Computed values

Calculations on a surface Al atom (bonded to 3 O, and to Cl of the adsorbate; 0.4 Å above the adsorbate-free surface's top heavy atom) beside intact adsorbed AlMe2Cl on bare α-Al2O3(0001) (coverage 0.73 per nm²) with r²SCAN+rVV10 yield a shortest Al–O bond length of 1.71 angstrom, a longest Al–O bond length of 1.80 angstrom and an interatomic distance of the Al-Cl bond (substrate to adsorbate) of 2.26 angstrom.
Calculations on Hf adatom on a freestanding 1T-phase SnS$_2$ monolayer with r²SCAN+rVV10 (remark: the carrier is lower when delocalised; such values missed their lab check) yield a (2−/−) defect level above the top of the valence band of 2.13 eV, a (2−/−) defect level below the bottom of the conduction band of -0.18 eV and a CTL (-1/-2) w.r.t. vacuum of -4.98 eV.
With PBEsol ΔSCF on r²SCAN+rVV10 geometries, we obtain for a surface Ru atom (bonded to 2 H and 9 Ru, and to C of the adsorbate; 0.1 Å above the adsorbate-free surface's top heavy atom) beside intact adsorbed 3-hexyne on 1 ML H(fcc)/Ru(0001) (coverage 0.99 per nm²) (remark: its lab check passed, but had no case like this; at best metastable, as a reacted form is lower; a bond of the surface opens) a Ru 3d5/2 core-level binding energy relative to E$_F$ (calibrated against one experimental peak) of 279.92 eV and a Ru 3d5/2 relative binding energy (substrate line set to zero) of -0.08 eV.
With r2SCAN, we obtain for oxygen interstitial (O_i) in a-In-Ga-Zn-O with In:Ga:Zn = 5:1:6 (at a site where it rests at charge 0 as a peroxide ion, with O bonded to Zn at 2.05 Å, Zn at 2.16 Å, In at 2.22 Å, and O bonded to Zn at 1.94 Å, Zn at 2.24 Å, In at 2.32 Å, Zn at 2.46 Å, Fermi level at the conduction band minimum, against ½O2) (remark: a learned potential made the glass; not checked against measurements, and a related check on crystals missed; one site in one model) an E$_f$ (q = 0) of 0.82 eV and an E$_f$ (q = -2) of -0.25 eV.
With CCSD(T)//ωB97X-D3(BJ), we obtain for the gas-phase dissociative ionization e⁻ + InHMeCl → InHMe + Cl⁺ + 2 e⁻ (remark: not checked against measurements) a thermochemical reaction threshold ΔE(0 K) of 17.17 eV.
Calculations on the band of the antisymmetric Si-O stretch of O bonded to two Si (one mode per cell) at the reacting site after the step O-H* + SiMe3Cl → O-SiMe2Cl* + CH4 on amorphous SiO$_2$ surface carrying 4.1 × 10¹⁴ OH/cm² (1.5 nm² cell) with PBEsol (remark: not checked against measurements; one small patch, and a learned potential made the glass; the product may have lower forms) yield an infrared intensity per cell for polarization perpendicular to the surface of 280 km/mol.
Calculations on As on Si's site next to a vacancy of C in 4H-SiC (space group P63mc) (on the hexagonal site of Si and the quasi-cubic site of C, net spin 1 μB at charge 0 and 0 μB at charge -1) with HISS yield a generalized coordinate change ΔQ, charge states 0/-1 of 2.49 amu^½ Å and a largest atom displacement on changing charge state, 0/-1 of 0.33 angstrom.
With rev-vdW-DF2, we obtain for the reaction CHNH2* → CHNH* + H* on Al/Ir-terminated IrAl(110) (remark: not checked against measurements) a Δ$_r$E for separately adsorbed species of -0.24 eV.
Calculations on the F-H pair (F$_{\mathrm{i}}$–H$_{\mathrm{i}}$) in monoclinic ZrO$_2$ (charge -1, spin 1/2, about C1 symmetry, nucleus: Zr with 7 O at 2.05 to 2.28 Å, 5.74 Å from the atom with the most spin) with DD-PBE0 on HSE06 geometries (remark: hardly checked against measurements for such a metal; this charge is never the stable one; much of the isotropic part may be the PAW potential's error; the isotropic part is numerically unsure by about 3 MHz; the orbital term is left out, and may be large; the isotropic part lacks core polarization) yield an a$_{iso}$(⁹¹Zr) of -6.42 MHz.
Calculations on the antipolar Pbca phase of HfO$_2$ with 6.25% of the cations replaced by Gd, another 6.25% by Sc and 3.12% of the O atoms removed for charge compensation (stress-free, one quasi-random Hf28Gd2Sc2O62 cell) with HSE06 on r²SCAN+rVV10 geometries (remark: not checked against measurements; 4f levels left out) yield a calculated band gap (counting any defect levels) of 5.6 eV.
Calculations on the gas-phase unimolecular decomposition of the YHCl$_2$ cation to YHCl + Cl⁺ with ωB97M-V//ωB97X-D3(BJ) (remark: not checked against measurements) yield an E$_{diss}$ at 0 K of 8.89 eV.
Calculations on a surface W atom (bonded to 10 W, and to C of the adsorbate; level with the adsorbate-free surface's top heavy atom) beside intact adsorbed 1,2,4-triazole on bare W(110) surface (coverage 0.88 per nm²) with PBEsol ΔSCF on r²SCAN+rVV10 geometries (remark: its lab check passed, but had no case like this) yield a W 4f7/2 core-level binding energy relative to E$_F$ (calibrated against one experimental peak) of 31.19 eV and a W 4f7/2 relative binding energy (substrate line set to zero) of -0.20 eV.